Simulation summary

Crystal	Case	Functional	Remark	¹⁷O NMR quadrupolar coupling parameter C_Q [MHz]
underdense amorphous InGaZnO₄ of density 5.24 g/cm³	O atom (bonded to 2 In and 1 Zn at 1.99 to 2.11 Å), non-defective cell, melt-quench realization 3	HSE06 on r²SCAN geometries	such values missed their lab check; a learned potential made the glass	3.52